Relaxed structures from a DFT study of interstitial O at the metastable form of the coincidence interface of Si-terminated NiSi2(111) with N-terminated TiN(111)

They can include metastable forms and reference structures, such as a clean host or a free molecule. Learned potentials proposed many of the starting structures, and made any amorphous part.

A slab (N48Ni36Si72Ti36), relaxed in r2SCAN with the first 45 atoms held:
192
Lattice="9.52 3.2978 0 -7.616 6.5957 0 0 0 37.06" pbc="T T F"
Ti 0.23 1.734 12.432
Ti 2.212 3.739 12.417
Ti -0.53 4.455 12.404
Ti -3.425 4.989 12.533
Ti -6.394 5.539 12.548
Ti -2.58 2.3 12.554
Ti 7.956 2.834 12.62
Ti 5.018 3.283 12.619
Ti 4.136 5.991 12.556
Ti 1.374 6.605 12.563
Ti -1.523 7.114 12.591
Ti -4.482 7.619 12.559
N 1.815 2.122 13.595
N -0.968 2.896 13.588
N 1.079 4.915 13.586
N 6.617 3.94 13.657
N -1.768 5.422 13.721
N 0.097 7.712 13.653
N -2.883 8.163 13.653
N 0.018 0.171 13.757
N -3.869 3.402 13.806
N 3.673 4.339 13.753
N -4.79 5.954 13.805
N 2.978 7.175 13.816
Si -5.063 4.414 14.689
Si 0.92 1.249 14.901
Si -1.271 4.122 14.89
Si 2.285 4.577 14.89
Si 6.45 4.294 15.331
Si 0.495 7.688 15.328
Si -3.096 7.839 15.33
Ni -3.22 3.271 15.869
Ni -4.995 6.576 15.873
Ni 2.54 6.683 15.871
Ni 0.652 3.313 16.087
Ni 8.339 3.252 16.106
Ni 4.474 3.402 16.109
Ni -1.339 6.583 16.13
Si -1.232 2.18 16.622
Si 2.574 2.246 16.631
Si 0.606 5.511 16.635
Si 6.363 2.216 16.683
Si -3.17 5.428 16.709
Si 4.391 5.565 16.71
Si 2.633 8.836 16.715
N 0.004 0.007 6.516
N 4.776 1.659 6.526
N 1.918 2.204 6.501
N -0.951 2.757 6.5
N -3.806 3.308 6.519
N 6.666 3.854 6.528
N 3.822 4.407 6.516
N 0.963 4.966 6.5
N -1.897 5.514 6.512
N -4.75 6.053 6.518
N 2.866 7.162 6.52
N 0.007 7.715 6.527
Ti 1.592 0.561 7.323
Ti -1.262 1.108 7.331
Ti 3.501 2.761 7.33
Ti 0.643 3.31 7.298
Ti -2.212 3.861 7.318
Ti -5.069 4.409 7.335
Ti 5.408 4.957 7.342
Ti 2.549 5.506 7.323
Ti -0.311 6.06 7.326
Ti -3.167 6.612 7.337
Ti 1.592 8.252 7.343
Ti 6.355 2.21 7.362
N 0.315 1.654 8.839
N 2.24 3.852 8.838
N -0.625 4.42 8.835
N -2.549 2.211 8.867
N 7.932 2.769 8.886
N 5.084 3.298 8.885
N -3.481 4.96 8.879
N -6.343 5.509 8.884
N 4.133 6.053 8.883
N 1.289 6.622 8.866
N -1.567 7.162 8.881
N -4.426 7.69 8.865
Ti 0.003 0.01 10.014
Ti 1.913 2.192 9.979
Ti -0.959 2.765 9.974
Ti -3.813 3.312 10.035
Ti 3.82 4.407 10.013
Ti 0.976 4.97 9.973
Ti -1.896 5.514 9.998
Ti -4.752 6.046 10.036
Ti 2.873 7.166 10.043
Ti 6.653 3.863 10.067
Ti 0.024 7.722 10.062
Ti -2.845 8.24 10.06
N 1.58 0.55 11.249
N 0.642 3.308 11.178
N -2.216 3.877 11.239
N 2.562 5.499 11.249
N 6.355 2.213 11.346
N 3.509 2.708 11.268
N -5.07 4.408 11.297
N 8.212 4.427 11.269
N 5.385 4.946 11.3
N -0.27 6.092 11.259
N -3.146 6.6 11.29
N 1.591 8.277 11.301
Si -3.191 3.298 18.177
Si -5.029 6.576 18.179
Si 2.567 6.649 18.179
Si 0.658 3.311 18.302
Si 8.325 3.319 18.314
Si 4.429 3.359 18.316
Si -1.273 6.564 18.33
Ni -1.288 2.228 19.032
Ni 2.57 2.158 19.029
Ni 6.364 2.221 19.013
Ni 0.688 5.543 19.03
Ni -3.177 5.466 19.08
Ni 4.438 5.553 19.083
Ni 2.598 8.809 19.088
Si 0.643 1.121 19.798
Si -1.235 4.418 19.792
Si 2.553 4.39 19.778
Si 6.347 4.423 19.801
Si -3.145 7.684 19.804
Si 0.663 7.726 19.805
Si -5.061 4.415 19.864
Si -1.259 2.22 21.363
Si 2.574 2.177 21.357
Si 6.366 2.223 21.357
Si -3.164 5.494 21.384
Si 0.672 5.527 21.354
Si 4.457 5.529 21.387
Si 2.57 8.805 21.393
Ni 0.645 1.114 22.139
Ni -1.226 4.431 22.12
Ni 2.56 4.373 22.095
Ni 6.36 4.42 22.14
Ni -3.127 7.691 22.14
Ni 0.639 7.726 22.147
Ni -5.064 4.419 22.205
Si -3.134 3.328 22.913
Si 0.651 3.31 22.905
Si 4.467 3.295 22.909
Si 8.261 3.322 22.933
Si -5.05 6.631 22.938
Si 2.538 6.583 22.875
Si -1.24 6.609 22.964
Si 2.557 4.37 24.439
Si 0.654 1.109 24.496
Si -5.066 4.432 24.513
Si -1.244 4.429 24.473
Si 6.375 4.42 24.485
Si -3.123 7.704 24.495
Si 0.634 7.721 24.492
Ni 2.515 6.554 25.145
Ni -3.133 3.345 25.208
Ni 0.647 3.303 25.214
Ni 4.478 3.302 25.213
Ni 8.265 3.327 25.263
Ni -1.236 6.603 25.31
Ni -5.035 6.651 25.254
Si 4.456 5.525 25.923
Si 2.568 8.774 25.921
Si -1.279 2.215 26.058
Si 2.582 2.235 26.083
Si 6.383 2.225 26.09
Si -3.168 5.54 26.117
Si 0.648 5.489 26.096
Si 0.606 3.241 27.499
Si 2.486 6.531 27.532
Si -3.177 3.391 27.587
Si 4.508 3.363 27.597
Si -1.246 6.617 27.72
Si -5.107 6.746 27.741
Si 8.357 3.352 27.773
Ni 4.449 5.597 28.115
Ni 2.624 8.648 28.101
Ni -1.37 2.302 28.323
Ni 6.402 2.246 28.365
Ni 2.63 2.4 28.364
Ni 0.649 5.433 28.423
Ni -3.211 5.568 28.416
Ni 0.654 1.062 28.902
Si -1.346 4.452 29.137
Si -3.149 7.792 29.092
Si 6.266 4.495 29.156
Si 0.725 7.724 29.188
Si -5.06 4.395 29.325
Si 2.697 4.561 29.286
Si 0.681 3.124 29.96
Si 2.489 9.068 30.339
Si 4.511 5.55 30.547

A slab (N48Ni36OSi72Ti36), relaxed in r2SCAN with the first 45 atoms held:
193
Lattice="9.52 3.2978 0 -7.616 6.5957 0 0 0 37.06" pbc="T T F"
Ti 0.23 1.734 12.432
Ti 2.212 3.739 12.417
Ti -0.53 4.455 12.404
Ti -3.425 4.989 12.533
Ti -6.394 5.539 12.548
Ti -2.58 2.3 12.554
Ti 7.956 2.834 12.62
Ti 5.018 3.283 12.619
Ti 4.136 5.991 12.556
Ti 1.374 6.605 12.563
Ti -1.523 7.114 12.591
Ti -4.482 7.619 12.559
N 1.815 2.122 13.595
N -0.968 2.896 13.588
N 1.079 4.915 13.586
N 6.617 3.94 13.657
N -1.768 5.422 13.721
N 0.097 7.712 13.653
N -2.883 8.163 13.653
N 0.018 0.171 13.757
N -3.869 3.402 13.806
N 3.673 4.339 13.753
N -4.79 5.954 13.805
N 2.978 7.175 13.816
Si -5.063 4.414 14.689
Si 0.92 1.249 14.901
Si -1.271 4.122 14.89
Si 2.285 4.577 14.89
Si 6.45 4.294 15.331
Si 0.495 7.688 15.328
Si -3.096 7.839 15.33
Ni -3.22 3.271 15.869
Ni -4.995 6.576 15.873
Ni 2.54 6.683 15.871
Ni 0.652 3.313 16.087
Ni 8.339 3.252 16.106
Ni 4.474 3.402 16.109
Ni -1.339 6.583 16.13
Si -1.232 2.18 16.622
Si 2.574 2.246 16.631
Si 0.606 5.511 16.635
Si 6.363 2.216 16.683
Si -3.17 5.428 16.709
Si 4.391 5.565 16.71
Si 2.633 8.836 16.715
N 0.004 0.007 6.516
N 4.776 1.659 6.526
N 1.918 2.204 6.501
N -0.951 2.757 6.5
N -3.806 3.308 6.519
N 6.666 3.854 6.528
N 3.822 4.407 6.516
N 0.964 4.966 6.5
N -1.897 5.514 6.512
N -4.75 6.053 6.518
N 2.866 7.162 6.52
N 0.007 7.715 6.527
Ti 1.592 0.561 7.322
Ti -1.262 1.108 7.331
Ti 3.501 2.761 7.33
Ti 0.643 3.31 7.298
Ti -2.212 3.861 7.318
Ti -5.069 4.409 7.335
Ti 5.408 4.957 7.342
Ti 2.549 5.506 7.322
Ti -0.311 6.06 7.326
Ti -3.167 6.612 7.337
Ti 1.592 8.252 7.342
Ti 6.355 2.21 7.362
N 0.315 1.654 8.839
N 2.24 3.852 8.838
N -0.625 4.42 8.835
N -2.549 2.211 8.867
N 7.933 2.769 8.886
N 5.084 3.298 8.885
N -3.481 4.961 8.879
N -6.343 5.509 8.884
N 4.133 6.053 8.883
N 1.289 6.622 8.866
N -1.567 7.162 8.881
N -4.426 7.69 8.865
Ti 0.003 0.01 10.014
Ti 1.914 2.192 9.979
Ti -0.959 2.765 9.974
Ti -3.813 3.312 10.035
Ti 3.82 4.407 10.013
Ti 0.976 4.97 9.973
Ti -1.896 5.514 9.998
Ti -4.752 6.046 10.036
Ti 2.873 7.166 10.043
Ti 6.653 3.863 10.067
Ti 0.024 7.722 10.061
Ti -2.845 8.24 10.06
N 1.58 0.55 11.249
N 0.642 3.308 11.178
N -2.216 3.877 11.239
N 2.562 5.499 11.249
N 6.355 2.213 11.346
N 3.509 2.708 11.268
N -5.07 4.408 11.298
N 8.212 4.427 11.269
N 5.385 4.945 11.3
N -0.27 6.092 11.259
N -3.146 6.6 11.29
N 1.592 8.277 11.301
Si -3.191 3.298 18.176
Si -5.029 6.579 18.18
Si 2.568 6.65 18.18
Si 0.658 3.315 18.301
Si 8.326 3.319 18.313
Si 4.43 3.36 18.317
Si -1.273 6.565 18.33
Ni -1.287 2.229 19.027
Ni 2.569 2.163 19.031
Ni 6.365 2.222 19.014
Ni 0.689 5.547 19.033
Ni -3.178 5.465 19.077
Ni 4.439 5.553 19.086
Ni 2.598 8.811 19.089
Si 0.643 1.124 19.797
Si -1.234 4.418 19.788
Si 2.554 4.395 19.782
Si 6.35 4.424 19.802
Si -3.146 7.684 19.798
Si 0.665 7.728 19.809
Si -5.061 4.416 19.866
Si -1.257 2.221 21.358
Si 2.574 2.187 21.358
Si 6.367 2.223 21.357
Si -3.163 5.493 21.38
Si 0.671 5.533 21.357
Si 4.461 5.533 21.39
Si 2.571 8.809 21.394
Ni 0.647 1.122 22.139
Ni -1.226 4.429 22.113
Ni 2.561 4.387 22.106
Ni 6.368 4.42 22.143
Ni -3.13 7.689 22.129
Ni -5.064 4.422 22.208
Ni 0.641 7.731 22.157
Si -3.134 3.331 22.911
Si 0.652 3.316 22.906
Si 4.468 3.295 22.893
Si 8.269 3.326 22.938
Si -5.051 6.633 22.936
Si 2.54 6.595 22.891
Si -1.242 6.607 22.952
Si 2.557 4.388 24.448
Si 0.654 1.119 24.493
Si -5.069 4.438 24.514
Si -1.242 4.428 24.465
Si 6.38 4.419 24.481
Si -3.129 7.7 24.478
Si 0.636 7.725 24.502
Ni -3.133 3.348 25.207
Ni 0.651 3.316 25.219
Ni 4.477 3.295 25.187
Ni 2.519 6.579 25.177
Ni 8.277 3.332 25.277
Ni -1.246 6.598 25.291
Ni -5.043 6.655 25.254
Si 4.46 5.513 25.897
Si 2.572 8.791 25.965
Si -1.274 2.222 26.053
Si 2.582 2.24 26.071
Si 6.383 2.221 26.063
Si -3.175 5.541 26.104
Si 0.649 5.501 26.099
Si 0.598 3.229 27.51
Si 4.506 3.325 27.566
Si -3.186 3.377 27.576
Si 2.51 6.535 27.579
Si -1.261 6.593 27.697
Si -5.116 6.742 27.715
Si 8.357 3.351 27.768
Ni 4.459 5.532 28.08
Ni 2.629 8.659 28.188
Ni 6.392 2.215 28.326
Ni -1.387 2.294 28.324
Ni 2.628 2.381 28.355
Ni 0.648 5.437 28.414
Ni -3.215 5.56 28.399
Ni 0.641 1.101 28.933
Si -1.344 4.452 29.128
Si 6.258 4.455 29.146
Si 0.671 7.702 29.125
Si -3.147 7.779 29.082
Si 4.476 7.612 29.202
Si 2.711 4.537 29.287
Si 0.706 3.163 29.984
Si 2.425 9.258 30.401
Si 4.526 5.543 30.53
O 1.118 8.223 30.665
